DFT (r2SCAN) run on Al3CaFe2 (space group Cmcm), neutral nitrogen at an interstitial site (N_{i}), calculated in a cell of 24 atoms finished: density of states within about 0.4 eV of the Fermi level = 0.466 states/eV per atom, spin polarisation near the Fermi level = -17.74 %, net spin moment of the cell = 13.09 μB, largest spin moment on one atom = 1.926 μB
DD-RSH-CAM run on wurtzite beryllium selenide (space group P6_3mc) finished: onset of strong absorption (10 per μm) = 5.954 eV, reflectance at 589 nm = 16.43 %, refractive index at 589 nm = 2.363, extinction coefficient at 589 nm = 0.000, refractive index at 193 nm = 4.048, extinction coefficient at 193 nm = 0.655
DFT (r2SCAN) run on Hg (mercury) (space group P6_3/mmc) (remark: doubtful) finished: lattice constant a = 3.418 Å
MACE-MPA-0 (machine-learned potential) run on Ca2Ge2P2PdRh3 (space group C2) finished: transverse speed of sound in a polycrystal = 2.543 km/s, elastic Debye temperature = 326.7 K
HSE06+D3(BJ) run on SSe7Sn3Ta (space group Pm), freestanding sheet, 2L finished: density of states within about 0.2 eV of the Fermi level = 0.111 states/eV per atom
hybrid DFT (HSE06) run on Cd2Hg(001) (space group I4/mmm), thickness t = 17.3 Å finished: work function = 3.62 eV
hybrid DFT (HSE06) run on Si7Zr10 (space group P-31m), neutral zirconium vacancy (V_{Zr}) (site 1 of 3), Si-rich limit, 34-atom supercell (remark: doubtful: it includes the strain energy of another functional's geometry) finished: formation energy = 1.93 eV
DFT-LDA run on AlCo3Zr2 (space group P6_3/mmc) (remark: doubtful: it includes the strain energy of another functional's geometry) finished: formation energy = -0.47 eV/atom
r²SCAN+rVV10 run on AgGe2Hf(101) (space group P4/nmm), thickness t = 3.6 Å finished: work function = 4.57 eV
optB88-vdW run on CaClSTl (space group R3m), freestanding sheet, number of layers: 1 (remark: doubtful) finished: ionization energy = 7.26 eV
DFT (PBEsol) run on Ag5Cu4 (space group C2/m), substitutional nickel impurity at the silver site (Ni_{Ag}) (site 2 of 3), on 1 of 20 sublattice sites finished: density of states within about 0.4 eV of the Fermi level = 0.326 states/eV per atom
DFT (r2SCAN) run on AlAuLa(100) (space group Imm2), thickness t = 4.6 Å finished: theoretical band gap = 0.00 eV
vdW-DF-cx run on MoS3SeW (space group C2/m), freestanding sheet, number of layers: 1 (remark: doubtful) finished: electron affinity = 3.96 eV
r²SCAN+SOC run on Nb2S8SnTi (space group C2), freestanding sheet, number of layers: 1 finished: work function = 5.56 eV
r²SCAN+rVV10 run on Cl3RhTe6 (space group R-3c) finished: theoretical widest gap near the Fermi level = 1.294 eV, theoretical gap between filled and empty levels = 1.294 eV
DFT (PBEsol) run on Co2FeNPd (space group P2/m), substitutional arsenic impurity at the nitrogen site (As_{N}), on 1 of 6 sublattice sites finished: density of states within about 0.4 eV of the Fermi level = 0.988 states/eV per atom, spin polarisation near the Fermi level = -54.67 %, net spin moment of the cell = 32.66 μB, largest spin moment on one atom = 2.590 μB
DFT (r2SCAN) run on BaMnP2Se8(10-10) (space group P-3), thickness t = 15.8 Å finished: ionization energy = 5.92 eV
DFT (PBEsol) run on Ti6Al7 (space group R-3m), Ga substituting for Al (6-fold site), 1 in 28 finished: substitution energy = -0.13 eV
DFT (r2SCAN) run on half-Heusler NiSnU, substitutional zinc impurity at the nickel site (Zn_{Ni}), on 1 of 8 sublattice sites (remark: doubtful: the cells may be in different spin or electronic states, so their differences needn't come from the stated change) finished: density of states within about 0.4 eV of the Fermi level = 1.028 states/eV per atom
HSE12 run on Al2CaTe4, thin (100)-oriented layer, ≈12-Å-thick layer, indices in the ordered crystal's lattice basis finished: theoretical band gap = 2.60 eV
TM run on HfN4Ti2Zr (space group P4mm), substitutional niobium impurity at the titanium site (Nb_{Ti}) (site 2 of 2), on 1 of 8 sublattice sites (remark: doubtful: it includes the strain energy of another functional's geometry) finished: substitution energy = 1.20 eV
DFT (r2SCAN) run on P3SeTe4Y8 (space group R-3m), substitutional lutetium impurity at the yttrium site (Lu_{Y}) (next to 3 P and 3 Te), on 1 of 16 sublattice sites finished: density of states within about 0.4 eV of the Fermi level = 0.357 states/eV per atom
r²SCAN+rVV10 run on CuSiO3 (copper metasilicate) (space group Pmma), substitutional niobium impurity at the silicon site (Nb_{Si}), on 1 of 8 sublattice sites (remark: not the ground state) finished: lattice constant a = 8.268 Å, lattice constant b = 2.884 Å, lattice constant c = 4.766 Å, mean distance from the doped site to its 4 nearest neighbours = 1.861 Å, change in volume per atom = 1.468 %
WC run on AuCs2H5(100) (space group I4mm), thickness t = 12.4 Å finished: ionization energy = 3.13 eV
DFT (r2SCAN) run on TiAl (titanium aluminide) (space group P3m1), substitutional niobium impurity at the titanium site (Nb_{Ti}) (site 1 of 5), on 1 of 20 sublattice sites finished: lattice constant a = 2.910 Å, lattice constant c = 22.65 Å, mean distance from the doped site to its 12 nearest neighbours = 2.885 Å, change in volume per atom = 0.022 %
MACE-MPA-0 (machine-learned potential) run on Ti8Ni2CuAg (space group I4/mmm) finished: transverse speed of sound in a polycrystal = 2.881 km/s, elastic Debye temperature = 385.5 K
hybrid DFT (HSE06) run on Al2C3TaTi4 (space group R3m), substitutional boron impurity at the carbon site (B_{C}) (site 3 of 3), on 1 of 12 sublattice sites finished: density of states within about 0.4 eV of the Fermi level = 0.269 states/eV per atom
DFT (r2SCAN) run on MgO2 (space group Pa-3), Br substituting for Mg, 1 in 8 finished: net spin moment of the cell = 2.998 μB, largest spin moment on one atom = 1.066 μB
DFT (r2SCAN) run on In3NSb2 (space group I-4m2) finished: lattice constant a = 4.271 Å, lattice constant c = 17.96 Å
DFT (PBEsol) run on Hf4MoC3N2 (space group R-3m), O substituting for N, 1 in 6 finished: substitution energy = -1.45 eV
DFT-LDA run on β-gallium selenide, substitutional tungsten impurity at the gallium site (W_{Ga}), on 1 of 16 sublattice sites (remark: doubtful: the moment doesn't fit the electron count, so bands are partly filled on this k-mesh) finished: net spin moment of the cell = 0.778 μB, largest spin moment on one atom = 0.454 μB
DFT (r2SCAN) run on Tm (thulium), thin (001)-oriented layer, thickness of about 8 Å, with substitution of the outermost Tm by Y finished: largest spin moment on one atom = 1.191 μB